Task: estimate the LAK on r2SCAN geometries result for an O atom (bonded to 4 Zn; 3.14 Å from the defect) at an O vacancy (charge +2; the missing O was bonded to 2 In and 2 Zn; nearest metals In at 2.4 Å, In at 2.5 Å, Zn at 2.6 Å, Zn at 2.6 Å and Zn at 3.4 Å) in amorphous indium zinc oxide with an atomic In:Zn ratio of 1:5 (remark: such values missed their lab check; a learned potential made the glass).
Answer: ¹⁷O quadrupole coupling constant (C_Q) -2.23 MHz

Task: estimate the LAK on r2SCAN geometries result for an O atom (bonded to 1 In, 1 Ga and 1 Zn; 3.06 Å from the defect) (the higher in coupling of 2 such) at an O vacancy holding one H (charge -1; as H on metal; the missing O was bonded to 2 In and 2 Zn; nearest metals Zn at 1.8 Å, Zn at 2.0 Å, In at 2.1 Å, In at 2.6 Å and Zn at 3.8 Å) in amorphous InGaZnO4 (a-InGaZnO4) (remark: such values missed their lab check; a learned potential made the glass; it may ionize in a larger cell; metals trap two of the electrons, and in HSE06 such forms are almost never as stable as charge +1).
Answer: ¹⁷O quadrupole coupling constant (C_Q) 4.73 MHz

Q: What does HSE06 on r2SCAN geometries give for an O atom (bonded to 1 In and 2 Zn; 3.36 Å from the defect) at interstitial H (charge +1; as a hydroxyl; nearest metals Zn at 2.4 Å, In at 2.6 Å, Zn at 2.8 Å, Ga at 3.2 Å and Ga at 3.4 Å) in In-Ga-Zn oxide (amorphous, 3:2:1 metal atomic ratio) (remark: such values missed their lab check; a learned potential made the glass)?
A: The ¹⁷O quadrupole coupling constant (C_Q) is 3.62 MHz.

Q: What does DFT-r2SCAN give for an O atom (bonded to 3 Ga; 2.55 Å from the defect) at an O vacancy holding one H (charge +1; as H on metal; the missing O was bonded to 1 In and 2 Ga; nearest metals Ga at 1.7 Å, In at 2.2 Å, Ga at 2.8 Å, Ga at 3.0 Å and Ga at 3.3 Å) in amorphous indium gallium oxide with an atomic In:Ga ratio of 1:5 (remark: such values missed their lab check; a learned potential made the glass; includes a lasting rearrangement of the glass)?
A: The ¹⁷O quadrupole coupling constant (C_Q) is 4.63 MHz and the η_Q is 0.54.

Q: What does DFT-r2SCAN give for an O atom (bonded to 4 In; 3.16 Å from the defect) at an O vacancy holding one H (charge +1; as H on metal; the missing O was bonded to 3 In; nearest metals In at 2.0 Å, In at 2.3 Å, In at 2.4 Å, In at 3.1 Å and In at 3.2 Å) in amorphous indium zinc oxide with an atomic In:Zn ratio of 2:1 (remark: such values missed their lab check; a learned potential made the glass; the structure isn't a minimum in HSE06)?
A: The ¹⁷O quadrupole coupling constant (C_Q) is 3.23 MHz and the η_Q is 0.43.

Q: What does DFT-r2SCAN give for an O atom (bonded to 4 Zn; 3.41 Å from the defect) at an O vacancy (charge +2; the missing O was bonded to 1 Ga and 2 Zn; nearest metals Zn at 1.7 Å, Ga at 2.6 Å, Zn at 3.1 Å, Zn at 3.2 Å and Ga at 3.3 Å) in amorphous gallium zinc oxide with an atomic Ga:Zn ratio of 1:2 (remark: such values missed their lab check; a learned potential made the glass)?
A: The ¹⁷O quadrupole coupling constant (C_Q) is -2.35 MHz and the η_Q is 0.67.

Task: estimate the HSE06 on r2SCAN geometries result for an O atom (bonded to 1 Ga and 2 Zn; 3.45 Å from the defect) at an O vacancy (charge 0; the missing O was bonded to 2 Ga and 1 Zn; nearest metals Ga at 1.7 Å, Zn at 1.9 Å, Ga at 2.9 Å, Ga at 3.0 Å and Ga at 3.6 Å) in amorphous Ga-Zn oxide (Ga:Zn = 1:1) (remark: such values missed their lab check; a learned potential made the glass; includes a lasting rearrangement of the glass).
Answer: ¹⁷O quadrupole coupling constant (C_Q) 5.10 MHz

Q: What does LAK on r2SCAN geometries give for an O atom (bonded to 1 In, 1 Ga and 2 Zn; 2.97 Å from the defect) at an O vacancy holding two H (charge 0; as two H on metals; the missing O was bonded to 2 In and 1 Zn; nearest metals Zn at 2.0 Å, In at 2.1 Å, Zn at 2.9 Å, In at 3.1 Å and Zn at 3.4 Å) in In-Ga-Zn oxide (amorphous, 2:1:2 metal atomic ratio) (remark: such values missed their lab check; a learned potential made the glass; includes a lasting rearrangement of the glass; the sign means little, as η is near 1)?
A: The ¹⁷O quadrupole coupling constant (C_Q) is -1.65 MHz.

Task: estimate the r2SCAN with semicore states result for an O atom (bonded to 2 Ga and 1 Zn at 1.86 to 1.95 Å) (the lower in coupling of 2 such) in amorphous gallium zinc oxide with an atomic Ga:Zn ratio of 2:1 (sample 5, generated by quenching, no defect introduced) (remark: such values missed their lab check; a learned potential made the glass).
Answer: ¹⁷O quadrupole coupling constant (C_Q) 5.64 MHz

Q: What does LAK on r2SCAN geometries give for an O atom (bonded to 1 In and 2 Ga at 1.85 to 2.19 Å) in In-Ga-Zn oxide (amorphous, 2:3:1 metal atomic ratio) (sample 3, generated by quenching, no defect introduced) (remark: such values missed their lab check; a learned potential made the glass)?
A: The ¹⁷O quadrupole coupling constant (C_Q) is 5.37 MHz.

Task: estimate the DFT-r2SCAN result for an O atom (bonded to 3 Ga; 3.73 Å from the defect) at interstitial H (charge +1; as a hydroxyl; nearest metals Ga at 2.4 Å, Ga at 2.5 Å, Ga at 2.7 Å, Ga at 3.1 Å and Ga at 3.4 Å) in amorphous gallium zinc oxide with an atomic Ga:Zn ratio of 5:1 (remark: such values missed their lab check; a learned potential made the glass; includes a lasting rearrangement of the glass).
Answer: ¹⁷O quadrupole coupling constant (C_Q) 5.97 MHz and η_Q 0.27

Q: What does HSE06 on r2SCAN geometries give for an O atom (bonded to 1 In and 3 Zn; 3.85 Å from the defect) at interstitial H (charge -1; as H on metal; nearest metals Zn at 1.6 Å, Zn at 1.9 Å, In at 2.2 Å, Zn at 3.0 Å and In at 3.4 Å) in amorphous In-Zn oxide (In:Zn = 1:2) (remark: such values missed their lab check; a learned potential made the glass; usually not the lowest form at this charge)?
A: The ¹⁷O quadrupole coupling constant (C_Q) is 1.62 MHz.

Q: What does DFT-r2SCAN give for an O atom (bonded to 4 In; 3.04 Å from the defect) at an O vacancy (charge 0; the missing O was bonded to 4 In; nearest metals In at 1.9 Å, In at 2.0 Å, In at 2.4 Å, In at 2.5 Å and In at 3.6 Å) in amorphous In2O3 (a-In2O3) (remark: such values missed their lab check; a learned potential made the glass; it may ionize in a larger cell)?
A: The ¹⁷O quadrupole coupling constant (C_Q) is 1.65 MHz and the η_Q is 0.80.

Task: estimate the LAK on r2SCAN geometries result for an O atom (bonded to 3 In at 2.05 to 2.12 Å) in In-Ga-Zn oxide (amorphous, 10:1:1 metal atomic ratio) (sample 5, generated by quenching, no defect introduced) (remark: such values missed their lab check; a learned potential made the glass).
Answer: ¹⁷O quadrupole coupling constant (C_Q) 3.95 MHz

Task: estimate the LAK on r2SCAN geometries result for an O atom (bonded to 3 Ga at 1.89 Å) in amorphous In-Ga-Zn oxide (In:Ga:Zn = 1:4:1) (defect-free, quenched sample 6) (remark: such values missed their lab check; a learned potential made the glass).
Answer: ¹⁷O quadrupole coupling constant (C_Q) 5.77 MHz

Task: estimate the DFT-r2SCAN result for an O atom (bonded to 2 In and 1 Zn; 1.62 Å from the defect) at interstitial H (charge -1; as a hydroxyl; nearest metals Zn at 2.2 Å, In at 2.4 Å, In at 2.6 Å, Zn at 2.7 Å and Zn at 2.8 Å) in In-Ga-Zn oxide (amorphous, 2:1:3 metal atomic ratio) (remark: such values missed their lab check; a learned potential made the glass; it may ionize in a larger cell; metals trap two of the electrons, and in HSE06 such forms are almost never as stable as charge +1).
Answer: ¹⁷O quadrupole coupling constant (C_Q) 3.76 MHz and η_Q 0.78

Q: What does LAK on r2SCAN geometries give for an O atom (bonded to 2 Ga and 1 Zn; 2.81 Å from the defect) at interstitial H (charge +1; as a hydroxyl; nearest metals Zn at 2.4 Å, In at 2.5 Å, Zn at 2.6 Å, Ga at 2.8 Å and Zn at 3.5 Å) in amorphous In-Ga-Zn oxide (In:Ga:Zn = 1:3:2) (remark: such values missed their lab check; a learned potential made the glass)?
A: The ¹⁷O quadrupole coupling constant (C_Q) is 5.05 MHz.

Q: What does LAK on r2SCAN geometries give for an O atom (bonded to 2 In and 1 Ga; 3.76 Å from the defect) at interstitial H (charge -1; as H on metal; nearest metals In at 1.9 Å, In at 1.9 Å, Ga at 2.3 Å, In at 3.2 Å and Ga at 3.3 Å) in amorphous indium gallium oxide with an atomic In:Ga ratio of 2:1 (remark: such values missed their lab check; a learned potential made the glass; usually not the lowest form at this charge)?
A: The ¹⁷O quadrupole coupling constant (C_Q) is 4.03 MHz.

Q: What does LAK on r2SCAN geometries give for an O atom (bonded to 1 In and 2 Ga; to 2 In and 2 Ga without the defect; 2.55 Å from the defect) at an O vacancy with one H 3.3 Å away (charge -1; as H on metal; the missing O was bonded to 1 In and 2 Ga; the metals nearest to the vacant site are In at 1.5 Å, Ga at 1.7 Å, Ga at 2.7 Å, Ga at 3.5 Å and In at 3.7 Å) in amorphous indium gallium oxide with an atomic In:Ga ratio of 1:1 (remark: such values missed their lab check; a learned potential made the glass; metals trap two of the electrons, and in HSE06 such forms are almost never as stable as charge +1; the sign means little, as η is near 1)?
A: The ¹⁷O quadrupole coupling constant (C_Q) is -3.89 MHz.

Q: What does DFT-r2SCAN give for an O atom (bonded to 1 In, 1 Ga and 2 Zn; 2.44 Å from the defect) at interstitial H (charge -1; as H on metal; nearest metals Ga at 1.7 Å, Zn at 2.2 Å, In at 2.2 Å, Zn at 2.8 Å and In at 3.1 Å) in In-Ga-Zn oxide (amorphous, 1:1:2 metal atomic ratio) (remark: such values missed their lab check; a learned potential made the glass; usually not the lowest form at this charge)?
A: The ¹⁷O quadrupole coupling constant (C_Q) is -1.79 MHz and the η_Q is 0.62.

Task: estimate the DFT-r2SCAN result for an O atom (bonded to 1 In and 2 Ga; 2.81 Å from the defect) at interstitial H (charge +1; as a hydroxyl; nearest metals Ga at 2.5 Å, In at 2.9 Å, In at 2.9 Å, Ga at 3.0 Å and Ga at 3.2 Å) in amorphous In-Ga oxide (In:Ga = 1:2) (remark: such values missed their lab check; a learned potential made the glass; the structure isn't a minimum in HSE06).
Answer: ¹⁷O quadrupole coupling constant (C_Q) 5.42 MHz and η_Q 0.70

Q: What does HSE06 on r2SCAN geometries give for an O atom (bonded to 2 In and 1 Ga; 3.48 Å from the defect) at an O vacancy holding one H (charge +1; as H on metal; the missing O was bonded to 4 In; nearest metals In at 2.0 Å, In at 2.2 Å, In at 2.4 Å, In at 2.6 Å and In at 3.3 Å) in amorphous indium gallium oxide with an atomic In:Ga ratio of 3:1 (remark: such values missed their lab check; a learned potential made the glass)?
A: The ¹⁷O quadrupole coupling constant (C_Q) is 5.65 MHz.

Task: estimate the HSE06 on r2SCAN geometries result for an O atom (bonded to 1 In, 1 Ga and 1 Zn; to 2 In, 1 Ga and 1 Zn without the defect; 3.37 Å from the defect) at an O vacancy holding two H (charge 0; as two H on metals; the missing O was bonded to 4 In; nearest metals In at 2.1 Å, In at 2.2 Å, In at 2.4 Å, In at 2.6 Å and In at 3.8 Å) in In-Ga-Zn oxide (amorphous, 3:1:1 metal atomic ratio) (remark: such values missed their lab check; a learned potential made the glass; the structure isn't a minimum in HSE06).
Answer: ¹⁷O quadrupole coupling constant (C_Q) 4.64 MHz

Q: What does HSE06 on r2SCAN geometries give for an O atom (bonded to 1 In, 1 Ga and 1 Zn; 2.44 Å from the defect) at interstitial H (charge -1; as H on metal; nearest metals Ga at 1.6 Å, Ga at 1.8 Å, Ga at 2.8 Å, In at 3.0 Å and Ga at 3.2 Å) in In-Ga-Zn oxide (amorphous, 1:2:1 metal atomic ratio) (remark: such values missed their lab check; a learned potential made the glass; usually not the lowest form at this charge)?
A: The ¹⁷O quadrupole coupling constant (C_Q) is 5.89 MHz.